With r2SCAN meta-GGA, we obtain for Sc$_{2}$Ge (space group P6$_{3}$/mmc) an average volume per atom of 20 Å³ per atom.